Calculated properties

At the HISS level, H interstitial near the interface of SiO2 and Si0.5Ge0.5(001) strained to Si (0.4 Å into the amorphous SiO2 from interface 2, bonded to 1 Si at charge +1, bonded to 1 Si at charge -1, Fermi level at the VBM of Si0.5Ge0.5, against H2 molecules) (remark: one site in one model; includes a wider rearrangement of the stack; its depth differs with its charge; not checked against measurements) shows an E_form(q = +1) of 0.93 eV.

According to HSE06//r²SCAN+rVV10, the reaction O(surface) + F2(g) → 2 F(surface) + 1/2 O2(g) on initially bare monoclinic WO3 (001) surface after exchanging 3.7 O nm⁻² for 2 F apiece (periodic surface cell, 1.08 nm² in area) (remark: not checked against measurements; a rebuilt layer, which a real surface needn't reach) has an integral reaction energy at this coverage, averaged from zero coverage of -3.74 eV.

According to HSE06, In_As near the HfO2/In-terminated InAs(001) interface (1.1 Å into the InAs from interface 2, the lower cation-terminated (001) face of InAs against HfO2, at a site bonded to 4 In) (remark: one site in one model; one charge is only metastable; includes a wider rearrangement of the stack; not converged with the cell's size; its depth differs with its charge; this method missed its lab check) has an energy of the +2/+1 transition level relative to the valence-band edge of InAs of 0.54 eV, a trap depth below the InAs conduction band edge, +2/+1 transition of -0.30 eV, a Fermi level above the amorphous HfO2 VBM at which charge states +2 and +1 have equal formation energy of 2.69 eV and an energy from the +2/+1 transition level up to the amorphous HfO2 CBM of 2.86 eV.

According to ωB97M-V/SMD//B3LYP-D4 with no outer waters, aqueous [Sb(H3SiO4)(OH)2] (trigonal pyramidal, singlet, ligand bound by 1 O, protonated at O ×3; ligand, in any protonation state: silicate) has a Sb charge in Knizia's intrinsic atomic orbital scheme of 1.68 e, a q_IAO(H3SiO4 ligand) of -0.69 e, an IAO charge per coordinated OH group (avg.) of -0.49 e and a max q_IAO(H) of 0.425 e.

At the B3LYP-D4/C-PCM level, the aqueous oxidation of the Ge-Ge bond of Ge(OH)2F-GeH3 (a cluster model of germanium) by H2O2 (3 further explicit waters, etchant at 1 mol/L, multistep oxidation) (remark: this method missed its lab check; ωB97M-V's barriers for Ge and SiGe are far above those from measured etch rates) shows a Gibbs free energy increase at 25 °C between the two points that define the ωB97M-V barrier of 95.4 kJ/mol.

At the r²SCAN+rVV10 level, a gain peak (mostly the antisymmetric C-H stretch of CH3 bonded to Si; the lower in wavenumber of 2 such) in the infrared difference spectrum (after less before, reacting groups only, field normal to the surface, 20 cm-1 line width) of the step SiMe3(NMe2) → SiMe3* + NMe2* on bare hexagonal La2O3(0001) (1.2 nm² cell) (remark: not checked against measurements; the product may have lower forms) shows a gain in integrated IR intensity per cell, taken as that of one line of matching height of 1.5 km/mol.

According to optB86b-vdW on r²SCAN geometries, Cd_Mo in MoC (molybdenum monocarbide) (#187) (chemical potentials bounded by the elemental phases or spontaneous vacancy formation, competing compounds not considered) (remark: not checked against measurements) has a Cd impurity formation energy in the Mo-rich limit, referenced to bulk Cd of 5.34 eV and a Cd impurity formation energy in the C-rich limit, referenced to bulk Cd of 4.89 eV.

At the ωB97M(2) with measured sublimation enthalpies level, the reaction Ni(CH2CHCH2)Cp(g) + 8 H2O2(g) → Ni(s) + 8 CO2(g) + 13 H2(g) (remark: the same calculation in ωB97M-V missed its lab check) shows a reaction enthalpy ΔH at T = 298 K of -22.67 eV.

According to optB88-vdW//rev-vdW-DF2, the reaction Al(CH3CH(CH2)CH3)3* → Al(CH3CH(CH2)CH3)2* + CH3CH(CH2)CH3* on Al/Cu-terminated η2-CuAl(001) (axes b < c < a) (remark: the same calculation in rev-vdW-DF2 missed its lab check) has a transition-state energy referenced to the vapour-phase reactant of -1.54 eV.

According to r2SCAN, the (C_O + Al_Zr) complex in ordered Hf0.5Zr0.5O2 (#7) (polar orthorhombic phase, Hf and Zr in alternate (001) planes, charge +3, at a 3-fold site of O, C1 symmetry, local vibrational mode: the 3rd highest of 3) (remark: its lab check passed, but had no case like this; may lie within the host's longitudinal optical band) has a ν_harm of 807 cm^-1 and a harmonic wavenumber ν̃ with the defect's carbon-12 atom replaced by carbon-13 of 802 cm^-1.

At the harmonic transition-state theory on r²SCAN+rVV10//rev-vdW-DF2 level, the reaction Ir(C2H4)2(acac)* → Ir(CH3C(O)CC(CH3)O)(C2H4)2* + H* on Ir(111) precovered with 11.2 Al per nm² (1.61 nm² cell, acac: acetylacetonate) (remark: the same calculation in rev-vdW-DF2 missed its lab check on clean surfaces' barriers; the surface itself rearranges; an adsorbed state may be short-lived; the barrier may be too high, as the path starts above the reactants' lowest state; the search may have missed a lower arrangement of the layer; may be too fast, as any rise to the separated fragments isn't counted) shows a log₁₀ of the forward rate constant kf (s⁻¹) at 200 °C of -4.3, a log₁₀ of the forward rate constant kf (s⁻¹) at 300 °C of -1.0 and a log₁₀ of the forward rate constant kf (s⁻¹) at 400 °C of 1.3.

According to optB88-vdW//rev-vdW-DF2, the reaction Al(EtCp)Cl2* → AlCl2* + (EtCp)* on Al/Ir-terminated IrAl(110) (remark: the same calculation in rev-vdW-DF2 missed its lab check; an adsorbate's ring lies on the surface, and has nearly left its metal) has a barrier height from the adsorbed reactant to the transition state of 0.56 eV.

According to r²SCAN+rVV10, P_Mg in ordered Mg0.5Zn0.5Se (#115) (chemically ordered alloy) has an unpaired electron number in the q = +3 state of 0.0, an unpaired electron number in the q = +2 state of 1, an unpaired electron number in the q = +1 state of 0.0, an unpaired electron number in the q = 0 state of 1, an unpaired electron number in the q = -1 state of 0.0 and an on-site magnetic moment of P in the +2 charge state, integrated over the PAW sphere of 0.13 μB.

At the HSE06 level, the (Sn_In + N_O) complex in cubic indium oxide (lowest-energy configuration for each charge state) (remark: not checked against measurements) shows an E(+1/0) - E_VBM of 1.38 eV, a pressure dependence of the (+1/0) level above EV, d(ET − EV)/dP of -4 meV/GPa and a d[EC − ε(+1/0)]/dP of 41 meV/GPa.

At the HSE06 level, the (Na_Mg + Li_Mg) complex in rock-salt magnesium oxide (charge -1, spin 1/2, about Cs symmetry, nucleus: O with 4 Mg at 2.00 to 2.05 Å, 1 Li at 2.11 Å and 1 Na at 2.20 Å, 3.27 Å from the atom with the most spin) (remark: HSE06, which gave the structure, may spread the hole too far) shows an isotropic hyperfine interaction with the oxygen-17 nucleus of -3.61 MHz, an anisotropic ¹⁷O hyperfine coupling constant b (A∥ = a + 2b) of -6.64 MHz, a ¹⁷O quadrupole coupling constant of 0.95 MHz, an electric field gradient asymmetry parameter of 0.38, a ∫(ρ↑ − ρ↓) dV over the atom's Voronoi cell of 0.039 electrons and a s contribution to the site's PAW-sphere spin magnetisation of 0.001 electrons.

According to r²SCAN+rVV10, the reaction HBr(g) → HBr(surface, split or whole) on initially bare (110)-oriented rutile GeO2 after a surface uptake of 1.9 × 10¹⁴ HBr/cm² (periodic surface cell, 1.07 nm² in area) (remark: not checked against measurements; sensitive to the slab's thickness) has an integral reaction energy at this coverage, averaged from zero coverage of -1.92 eV and an average ΔE of reaction over the coverage range from 0.9 per nm² to the present coverage of -1.92 eV.

According to HSE06, the (H_i + N_P) complex in zinc-blende gallium phosphide (charge 0, spin 1/2, about C3v symmetry, nucleus: P with 4 Ga at 2.36 Å, 9.97 Å from the atom with the most spin, mean of 3 alike) has a ∫(ρ↑ − ρ↓) dV over the atom's Voronoi cell of 0.001 electrons.

According to rev-vdW-DF2, the reaction Si3H8* → SiH3SiH2SiH2* + H* on Si-terminated NbSi2(10-12) precovered with 13.7 Si per nm² (1.53 nm² cell) (remark: not checked against measurements; the layer has a lower arrangement that the search missed) has a reaction energy E_rxn, non-interacting separate adsorbates of -0.89 eV.

According to PBEsol ΔSCF on r²SCAN geometries, Sn on Ga's site next to a vacancy of As in zinc-blende GaAs (F-43m) (charge +2, atom: As with 3 Ga at 2.44 to 2.48 Å and 1 Sn at 2.70 Å, 2.7 Å from the defect) (remark: such values missed their lab check; one k-point can split like atoms by about 0.3 eV) has an As 3d core-level shift relative to the perfect crystal of 0.35 eV.

According to r²SCAN ΔSCF on r²SCAN+rVV10 geometries, a C atom (in C3H9Si; bonded to 3 H and Si; one of 3 alike) of reacted SiMe3Cl (split into C3H9Si (on F) and Cl (on Zn)) on fluorinated wurtzite ZnO(10-10), with 11.9 F per nm² (coverage 0.75 per nm²) (remark: its lab check passed, but had no case like this; the surface is metastable, as it has a lower form; other products may be lower) has a binding energy Eb of the carbon 1s level with respect to the vacuum level of the surface without adsorbates (calibrated to one measured line) of 289.98 eV.

According to HSE06 on r²SCAN geometries, an O atom (neighbours Ga at 1.86 Å (which has 5 O), Ga at 1.91 Å (4 O), Ga at 1.97 Å (6 O); 2.93 Å from the defect) at an O vacancy with one H 3.3 Å away (charge 0; as H on metal; the missing O was bonded to 3 Ga; the metals nearest to the vacant site are Ga at 1.4 Å, Ga at 1.8 Å, Ga at 2.2 Å, Ga at 3.2 Å and Ga at 3.6 Å) in indium gallium oxide (amorphous, 1 In per 5 Ga) (remark: not checked against measurements; a learned potential made the glass; this form is never the stable one in HSE06) has a contact hyperfine parameter for O-17 of -40.1 MHz, a ¹⁷O hyperfine principal value (smallest in magnitude) of -27.1 MHz, a ¹⁷O hyperfine principal value (intermediate in magnitude) of -27.4 MHz and a principal ¹⁷O hyperfine coupling constant of largest magnitude of -65.9 MHz.

At the PBEsol ΔSCF on r²SCAN+rVV10 geometries level, a Hf atom (in C8H26HfN4; bonded to 4 N, and to 2 O of the surface) of reacted Hf(NMe2)4 (turned into C8H26HfN4 (with H2 from the slab, on O)) on hydroxylated m-ZrO2(001) at a bridging OH coverage of 7.5 nm⁻² (coverage = 0.93/nm2) (remark: not checked against measurements; other products may be lower; less sure for a transition metal in a compound) shows a shift of the Hf 4f7/2 core-electron binding energy (CEBE) from that of Hf bonded to 4 N in an isolated Hf(NMe2)4 molecule of 0.56 eV.

At the HSE06 level, oxygen vacancy near the Al2O3/In0.5Ga0.5As(110) interface (4.2 Å into the amorphous Al2O3 from interface 2, the lower (110) face of In0.5Ga0.5As against Al2O3, at a site bonded to 3 Al) (remark: one site in one model; one charge is only metastable; includes a wider rearrangement of the stack; a lower structure may be missing; this method missed its lab check; includes rebonding) shows a 1D configuration coordinate offset ΔQ, charge states +2/0 of 19.5 amu^½ Å.

At the rev-vdW-DF2 level, the reaction Ni(iPr-amd)2* → Ni(CH3CH(CH3)NC(CH3)NC(CH3)CH3)(iPr-amd)* + H* on Al/Ni-terminated NiAl(110) precovered with 12.2 Al per nm² (1.64 nm² cell, iPr-amd: N,N'-diisopropylacetamidinate) (remark: this method missed its lab check on clean surfaces' barriers; the surface itself rearranges; the clean surface was searched harder than the layer; it binds differently on the clean surface) shows a transition-state energy relative to that on the clean surface, both referenced to the gas phase of -1.71 eV.